Calculations on monoclinic WVN in C2/m, No. 12 with DFT (r2SCAN) yield a formation energy of -0.55 eV/atom.

With DFT (r2SCAN), we obtain for orthorhombic ZrGeO₄ in Cmmm, No. 65 a longest distance from O to its first shell of neighbours of 2.119 Å.

Calculations on rhombohedral Ti₂Co₃Al in R3̄m, No. 166 with TPSS yield a computed band gap of 0.00 eV.

Calculations on tetragonal ordered CaSe₀.₅Te₀.₅ in P4/mmm, No. 123 with PET-MAD-S 1.6 (machine-learned potential) yield a formation energy of -2.09 eV/atom.

Calculations on monoclinic Ba₂AuIn₃ in Cm, No. 8 (+3% biaxial (001) strain at constant perpendicular cell length) with CHGNet 0.3.0 (machine-learned potential) yield a lowest optical phonon at the zone centre (negative if imaginary) of 23.60 cm⁻¹.

With DFT (PBEsol), we obtain for pyrite-type GeO₂ a Poisson's ratio (Hill average) of 0.251, a longitudinal speed of sound in a polycrystal of 8.338 km/s, a transverse speed of sound in a polycrystal of 4.809 km/s and an elastic Debye temperature of 772.3 K. When GeO2 (amorphous) is measured, the Poisson's ratio is 0.192, the longitudinal speed of sound is 3.61 km/s (290 K) and the Debye temperature is 307 K (from elastic constants, sound velocities). When GeO2 (rutile, P42/mnm) is measured, the transverse speed of sound is 4.9 km/s (298 K).

With SevenNet-0 (machine-learned potential), we obtain for tetragonal Nb₂Mo₂VCr₃C₄ in I4mm, No. 107 a formation energy of -0.23 eV/atom.

With PET-OMat-S (machine-learned potential), we obtain for tetragonal LaSc₂Mg₃ in P4/mmm, No. 123 (remark: doubtful: it relaxed to a cell whose proportions differ from the given one's by over 8%) a bulk modulus of 41 GPa.

With DFT (LDA), we obtain for Mg3ZnO4 in Pmmm (-3% uniaxial strain along [010]) an energy relative to the unstrained cell of 7.700 meV/atom and a uniaxial stress, positive in tension of -9.252 GPa.

Calculations on orthorhombic KAuSe in Cmcm, No. 63 with HSE12s yield a computed smallest direct gap of 3.003 eV.

Calculations on PbHg2ZnTe4 in P-4m2 with DFT (LDA) yield a formation energy of -0.14 eV/atom.

Calculations on tetragonal Ba₂ZnGa in P4/mmm, No. 123 with LAK yield a formation energy of -0.27 eV/atom.

With DFT (PBEsol), we obtain for tetragonal Ca₄Cu₄SbAs₃ in I4mm, No. 107 a density of states within about 0.4 eV of the Fermi level of 0.137 states/eV per atom.

With vdW-DF, we obtain for Cs3La3TeS5 in Cm (remark: doubtful) an electron effective mass of 0.84 m_e.

With DFT (PBEsol), we obtain for tetragonal ScGaAlN₃ in I4mm, No. 107 (under an applied pressure of 2.5 GPa) (remark: without LO-TO splitting) a highest zone-center phonon of 720 cm-1.

With DFT (r2SCAN), we obtain for orthorhombic HfScTa₂Ga₂ in Imma, No. 74 (remark: doubtful) an energy of mixing from ScTaGa and HfTaGa in the P4/nmm structure of 17.05 meV/atom.